r2SCAN gives Y2Cu3ZnGa4 in P-4m2 a formation energy of -0.5 eV/atom.
r2SCAN predicts that ErMoO₄Br in P1̄ has a formation energy of -2.7 eV/atom.
r2SCAN+rVV10 predicts that K₃LaCl₆ in P2₁/c has a formation energy of -2.5 eV/atom.
r2SCAN predicts that LaMg₂Ge in P4/mmm has a formation energy of -0.4 eV/atom.